First-principles data

Calculations on the band of the bend of OH bonded to Hf and Si (mixed with the wag of NH2 bonded to Hf and N; one mode per cell) at the reacting site after the step O-HfCl3* + N2H4 → O-HfCl2(NHNH2)* + HCl (earlier: HfCl4 binds at O-H and loses Cl as HCl) on low-cristobalite SiO$_2$(101) (single-silanol coverage: 4.9 nm⁻²) (in-plane cell area of 1.6 nm²) with r2SCAN+rVV10 (remark: not checked against measurements; the product may have lower forms) yield an absolute IR intensity A per cell (E-field perpendicular to the surface) of 280 km/mol.